Q: What does r2SCAN meta-GGA give for Mg2ZnO3 [I4/mmm] (-2.4% uniaxial strain along [110])?
A: The mean atomic volume is 9.3 Å3/atom.

Q: What does DFT (PBEsol) give for B2 NiAl [Pm-3m]?
A: The calculated density is 6.066 g/cm3, the nearest-neighbor distance averaged over all atoms is 2.479 angstrom, the lattice constant a is 2.862 angstrom and the average Ni-site bond length (8 nearest neighbors) is 2.479 angstrom.
Experiment gives it a density of 5.86 g/cm³ and a = 2.887 Å (B2).

Task: estimate the r²SCAN+D3(BJ) result for rhombohedral Ca2CdSO6 [R-3, #148].
Answer: relative permittivity εr (electronic contribution, averaged over directions) 3.924, zero-frequency electronic refractive index (directional average) 1.981 and birefringence (ne − no) -0.043

Q: What does HSE06 hybrid DFT give for cubic Ca4Sc6O13 [I-43m, #217]?
A: The theoretical bandgap energy is 5.18 eV.

Q: What does sX-LDA give for tetragonal AlB2N2P [I-4m2, #119] (+1.5% uniaxial strain along [110])?
A: The theoretical minimum vertical band gap is 1.899 eV.

Task: estimate the vdW-DF-cx result for trigonal Na2BaO2 [P-3m1, #164].
Answer: lowest zone-center optical phonon frequency (negative if imaginary) 108.2 cm⁻¹

Q: What does DFT (PBEsol) give for tetragonal AlPS4 [I-4, #82]?
A: The me* is 0.71 mₑ.

Q: What does DD-RSH-CAM give for monoclinic YInSe3 [P21/m, #11]?
A: The theoretical bandgap energy is 2.65 eV.

Task: estimate the r2SCAN meta-GGA result for monoclinic Sc2InGaN4 [P2/m, #10].
Answer: lowest zone-center optical phonon frequency (negative if imaginary) 85.34 cm⁻¹

Q: What does r2SCAN meta-GGA give for TiNiCuAl [F-43m] (remark: without LO-TO splitting)?
A: The maximum zone-center phonon frequency (no LO-TO splitting) is 316 cm⁻¹.

Q: What does DFT (PBEsol) give for cubic PtGaSi [F-43m, #216]?
A: The θD from the mean sound velocity is 206.4 K.

Q: What does r2SCAN meta-GGA give for tetragonal Rb2CdF4 [I4/mmm, #139] (+1.6% biaxial strain in the (001) plane)?
A: The lowest zone-center optical phonon frequency (negative if imaginary) is 50.48 cm⁻¹, the relative permittivity εr (electronic contribution, averaged over directions) is 2.140, the zero-frequency electronic refractive index (directional average) is 1.463 and the birefringence (ne − no) is -0.001.